{"compound": "Mg8N4HF3", "space_group": "R-3m", "method": "LC-ωPBE", "remark": "doubtful: it includes the strain energy of another functional's geometry", "mixing energy relative to Mg₂NF and Mg₂NH in the Fd-3m structure [meV atom⁻¹]": 2.221}
{"compound": "Ti₃Ru", "space_group": "Immm, orthorhombic", "method": "PET-OMAD-S (machine-learned potential)", "VRH shear modulus G [GPa]": 69.47, "Hill Young's modulus EH [GPa]": 178.9, "polycrystalline Poisson's ratio ν (Hill average)": 0.287, "longitudinal wave speed cL in a polycrystal [km/s]": 5.897, "polycrystalline transverse sound velocity [km/s]": 3.222, "ΘD (elastic) [K]": 432.1}
{"compound": "MnCoGe", "space_group": "Pnma, orthorhombic", "method": "r²SCAN", "remark": "doubtful: the average over energy may be far from the value at the Fermi level itself, and can even change the other way", "density of states N(E) averaged over approximately EF ± 0.4 eV [states/eV per atom]": 0.314}
{"compound": "RaCoO₆At", "space_group": "P312, trigonal", "system": "(11-20) face, 10.4 Å film", "method": "SCAN+rVV10", "E_vac − E_VBM [eV]": 5.74}
{"compound": "cesium strontium bromide (CsSrBr₃)", "space_group": "R3c, rhombohedral", "system": "(11-20) face, 16.7 Å film", "method": "PBEsol+D3(BJ)", "E_vac − E_CBM [eV]": 2.11}
{"compound": "PtCu₂Al", "space_group": "C2/m, monoclinic", "system": "(010) face, 4.2 Å film", "method": "PET-OMat-S (machine-learned potential)", "surface formation energy [J/m^2]": 1.81}
{"compound": "Rb₂CuAuCl₆", "space_group": "I4/mmm, tetragonal", "system": "(100) face, 7.0 Å film", "method": "r2SCAN+D3(BJ)", "surface formation energy [J/m^2]": 0.26}
{"compound": "SrHN", "space_group": "Cmcm", "system": "(001) surface, 13.6 Å film", "method": "GGA-PBEsol", "calculated E_gap [eV]": 1.24}
{"compound": "SrH2PbO2Br2", "space_group": "Cm", "system": "(010) surface, 6.0 Å film", "method": "r²SCAN", "calculated E_gap [eV]": 3.66}
{"compound": "Al₄NP₃", "space_group": "R3m, rhombohedral", "system": "substitutional As on the P site (site 3 of 3), 1 in 12", "method": "r²SCAN", "substitutional energy [eV]": 0.46}
{"compound": "In₂Ga₂Se₃Te", "system": "ultrathin sheet", "method": "r²SCAN", "remark": "doubtful", "E_vac − E_VBM [eV]": 6.16}
{"compound": "PbAl₂TiO₆", "space_group": "C2/c, monoclinic", "method": "HSE", "atomic volume [A^3/atom]": 13.4}
{"compound": "zinc(II) oxide (ZnO)", "space_group": "I4cm, tetragonal", "system": "substitutional Ni on the Zn site, 1 in 16", "method": "WC", "total spin moment ms of the cell [Bohr magnetons]": 2, "largest atomic spin magnetic moment [Bohr magnetons]": 1.564}
{"compound": "VNbO4", "space_group": "Pmma", "system": "Ta substituting for Nb, 1 in 4", "method": "r²SCAN", "total spin moment ms of the cell [Bohr magnetons]": 8, "largest atomic spin magnetic moment [Bohr magnetons]": 1.421}
{"compound": "YNi₄Sn₆", "space_group": "I-42m, tetragonal", "system": "(001) face, 4.6 Å film", "method": "GGA-PBEsol", "density of states N(E) averaged over approximately EF ± 0.2 eV [states/eV per atom]": 0.877}
{"compound": "WSTe", "space_group": "P-6m2, hexagonal", "system": "substitutional P on the Te site, 1 in 8", "method": "DFT-LDA", "calculated energy separation between the highest filled and lowest empty states [eV]": 0.000}